Simulation summary

## Si substituting for Co at the coincidence interface of Si-terminated CoSi2(111) with β-Si3N4(0001), antisite areal density 1/0.49 nm⁻², 4:1 coincidence-site supercell, twisted by 0°, with -1.2% and -1.2% strain on Si3N4
RPBE results
remark: not checked against measurements; an idealized interface, with no sites tried inside the Si3N4
min E_seg vs. substitutional solute in bulk CoSi2 (E_seg < 0: segregation favored): -0.80 eV

## S on the Co sublattice at the Σ5 (310)[001] symmetric tilt GB of CoSi2 with the fluorite structure, substitutional at a Co site 0.2 Å from the GB plane, one solute per 0.89 nm²
r2SCAN results
remark: not checked against measurements; the solute has traded sites with a host atom; the solute relaxes over 1 Å off that site
ΔE_seg from a substitutional site in bulk CoSi2 (negative = attractive): -0.82 eV

## Si substituting for Co at the coincidence interface of Si-terminated CoSi2(111) with N-terminated WC-type TaN(0001), substituting on the most open Co site, one antisite atom per 0.86 nm², matched at 7:12 surface cells, rotated by 10.9°, TaN strained by -2.2% and -2.2%
r2SCAN results
remark: not checked against measurements; an idealized interface, with no sites tried inside the TaN; a lower structure may exist; the clean interface may be only metastable
ΔE_seg from a substitutional site in bulk CoSi2 (negative = attractive): 0.38 eV

## Cl substituting for Si at the coincidence interface of Si-terminated CoSi2(111) with N-terminated wurtzite AlN(000-1), one solute atom per 1.10 nm², matched at 9:13 surface cells, rotated by 13.9°, AlN strained by 0.7% and 0.7%
PBEsol results
remark: not checked against measurements; an idealized interface, with no sites tried inside the AlN
min E_seg vs. substitutional solute in bulk CoSi2 (E_seg < 0: segregation favored): -1.34 eV